Formula; Symmetry; System; Theory; Remark; Smallest-magnitude principal value of the ¹⁷⁷Hf hyperfine tensor [MHz]; ¹⁷⁷Hf principal hyperfine coupling constant (middle by magnitude) [MHz]; Hafnium-177 hyperfine interaction tensor eigenvalue farthest from zero [MHz]
HfO2; Pca21; Ti on Hf's site next to Zr on Hf's site, charge +1, spin 1/2, about C1 symmetry, nucleus: Hf with 7 O at 2.09 to 2.23 Å, 2.14 Å from the atom with the most spin; HSE06; "hardly checked against measurements for such a metal; a lower, rearranged state exists; the electron may be partly the host's own; the isotropic part lacks core polarization"; -16.8; -17.0; -18.7